* 1T-TiSe2 (P-3m1), V substituting for Ti, 1 in 9: rVV10 average DOS within approximately ±0.4 eV of the Fermi level 0.426 states/eV per atom, spin polarization P close to the Fermi level 21.97 %, net spin magnetisation per cell 1.315 Bohr magnetons, maximum spin magnetic moment on a single atom 1.199 Bohr magnetons
* TaPd6Cu5 intermetallic (Cmmm), (010)-oriented surface, film thickness 11.8 Å: r²SCAN workfunction 4.57 eV
* barium tin osmium oxide BaSnOsO6 (C2): GGA-PBEsol calculated energy band gap 0.00 eV
* cesium rubidium yttrium selenide CsRbY2Se4 (P-6m2), (11-20)-oriented surface, film thickness 4.2 Å: HSE E_vac − E_VBM 5.57 eV
* Nb2VRh intermetallic (P4_2/mmc), zirconium substituting for vanadium, substitution level 1/8: r²SCAN+SOC average DOS within approximately ±0.4 eV of the Fermi level 0.880 states/eV per atom
* YbPdPt4 intermetallic (Cmmm): SevenNet-0 (machine-learned potential) formation energy per atom -0.57 eV atom⁻¹
* PdAu2Zn2 intermetallic (R-3m), (0001)-oriented surface, film thickness 9.5 Å: r²SCAN surface energy 0.99 J m-2
* yttrium iridium aluminum silicide YIrAl4Si2 (P4/mmm), silver substituting for iridium, substitution level 1/4: HSE average DOS within approximately ±0.4 eV of the Fermi level 0.256 states/eV per atom
* Pd15AuSn4 intermetallic (P4/mmm): r²SCAN average DOS within approximately ±0.4 eV of the Fermi level 0.609 states/eV per atom
* Cr5Al6 intermetallic (Immm): r²SCAN (remark: not the ground state) magnetization M 1.30 Bohr magnetons per atom
* Mg4CuIn intermetallic (C2/c), zinc substituting for magnesium (13-fold site), substitution level 1/16: r²SCAN average DOS within approximately ±0.4 eV of the Fermi level 0.343 states/eV per atom
* VSiO3, (001) film, about 10 Å thick, orientation given in the ordered crystal's axes, with sulfur in place of the outermost oxygen: HSE calculated energy band gap 1.44 eV